Simulation summary

PBEsol run on MoWAu4 (Amm2) finished: DOS near EF (about ±0.4 eV) = 0.784 states/eV per atom, alloy formation enthalpy from the Cmcm parent compounds MoAu2 and WAu2 = -1.893 meV/atom
r2SCAN+SOC run on PdIn (Pm-3m), calcium atom occupying a palladium lattice site, 1 in 16 finished: DOS near EF (about ±0.4 eV) = 0.353 states/eV per atom
PBEsol run on In3GaAl2N3AsP2 (P1) finished: DOS near EF (about ±0.4 eV) = 0.221 states/eV per atom, alloy formation enthalpy from the R3 parent compounds Ga4Al2N3AsP2 and In4Al2N3AsP2 = -18.61 meV/atom
PBEsol run on Pd2NiZn (Fm-3m), platinum atom occupying a palladium lattice site, 1 in 16 finished: DOS near EF (about ±0.4 eV) = 1.239 states/eV per atom, near-EF spin polarization = -44.83 %, net spin magnetization integrated over the cell = 4.645 Bohr magnetons, largest on-site spin moment = 0.518 Bohr magnetons
rVV10 run on HfV3Ga2N2 (P3m1) finished: DOS near EF (about ±0.4 eV) = 0.696 states/eV per atom
r²SCAN run on SrPdAg4 (P-6m2), neutral antisite silver on the palladium sublattice, 36-atom cell finished: DOS near EF (about ±0.4 eV) = 0.319 states/eV per atom
TM run on LaSc2Rh9 (C2/m) finished: DOS near EF (about ±0.4 eV) = 1.006 states/eV per atom
HSE06 run on VPd3 (Pm-3m) finished: DOS near EF (about ±0.4 eV) = 0.734 states/eV per atom, near-EF spin polarization = 41.40 %, largest on-site spin moment = 2.047 Bohr magnetons
PBEsol run on TaRh2Al (I4/mmm), neutral Al vacancy, 32-atom cell finished: DOS near EF (about ±0.4 eV) = 0.414 states/eV per atom
PBEsol run on Ti2Ir2Co2ZnAl (P-4m2), neutral Zn-on-Ti antisite (site 1 of 2), 32-atom cell finished: DOS near EF (about ±0.4 eV) = 0.488 states/eV per atom, near-EF spin polarization = 17.52 %, net spin magnetization integrated over the cell = 1.822 Bohr magnetons, largest on-site spin moment = 0.294 Bohr magnetons
r²SCAN run on V4Se3S (Pm) finished: DOS near EF (about ±0.4 eV) = 0.783 states/eV per atom, alloy formation enthalpy from the Pnma parent compounds VS and VSe = 15.53 meV/atom
LDA run on Ti3WZn2 (P4/mmm) finished: DOS near EF (about ±0.4 eV) = 0.910 states/eV per atom
LDA run on ZrNi4P2 (P42/mnm), tungsten atom occupying a zirconium lattice site, 1 in 4 finished: DOS near EF (about ±0.4 eV) = 0.695 states/eV per atom
SG4 run on Zr2TiVN4 (R3m), Ni substituting for V, 1 in 4 (remark: doubtful: the cells may differ in a second way, such as a distortion that only some of them made, so their differences needn't come from the stated change) finished: DOS near EF (about ±0.4 eV) = 0.440 states/eV per atom
r2SCAN+SOC run on LaYRu2Zn (Cm), titanium atom occupying an yttrium lattice site, 1 in 6 finished: DOS near EF (about ±0.4 eV) = 0.712 states/eV per atom
HSE03 run on HfZr4Zn3 (P4/mmm) finished: DOS near EF (about ±0.4 eV) = 0.647 states/eV per atom